DFT results

CaAuAsO₄ (Cmcm) | r2SCAN | ion-clamped dielectric constant (r²SCAN): 3.99